Nb2O5 (space group Pmmn), (010) surface, 19.3 Å film by LDA => VBM depth below vacuum 6.02 eV; vs experimental value: Nb2O5 (phase not stated): ionisation energy 7.79 eV
aluminum oxychloride (space group #59), 2D slab, N = 2 layers by LDA => electron affinity (EA) 2.45 eV
In2TaVO8 (space group #38) by AM05 => average electron effective mass 2.47 m0
MgZn5O6 (space group #1), substitutional gallium on the zinc site (site 5 of 5), 1-in-10 replacement by PBE => a-axis lattice constant 3.299 Å, unit-cell parameter b 5.311 Å, lattice parameter c 8.707 Å, average nearest-neighbor distance at the 4-coordinate dopant site 1.921 Å, change in average atomic volume 1.010 %
Al2In2GaAs5 (space group #6) by PBE => mh* (harmonic average over directions) 0.095 m0
Be3ZnSTeSe2 (space group #8) by MACE-MPA-0 (machine-learned potential) => E_f -0.66 eV/atom
Ti2RuAl3 (space group #119) by MACE-MPA-0 (machine-learned potential) => E_f -0.49 eV/atom
bismuth pentafluoride (space group #87), substitutional hafnium on the bismuth site, 1-in-4 replacement by PBE => theoretical largest Eg near the Fermi energy 3.583 eV, theoretical energy separation between the highest filled and lowest empty states 1.359 eV
titanium dioxide (space group #20), substitutional fluorine on the oxygen site (site 3 of 3), 1-in-24 replacement by PBE => a-axis lattice constant 5.955 Å, unit-cell parameter b 10.34 Å, lattice parameter c 9.703 Å, average nearest-neighbor distance at the 2-coordinate dopant site 1.953 Å, change in average atomic volume 1.013 %
WMoS3Te (space group #44), neutral molybdenum vacancy (site 1 of 2), 24-site supercell, all Δμ = 0 relative to the elemental phases by PBE+D3(BJ) => formation enthalpy 6.56 eV
Ag5Cl3Br2 (space group #71), (100) surface, 7.8 Å thin film by PBEsol => VBM depth below vacuum 5.64 eV
SiGe (space group Amm2), neutral Ge vacancy (next to 2 Ge and 2 Si), under -1.2% of biaxial strain in the (100) plane ({110} on the underlying cubic axes), 32-atom cell by PBE => average outward movement of the atoms coordinating the defect site -0.261 Å, largest host-atom relaxation distance 0.366 Å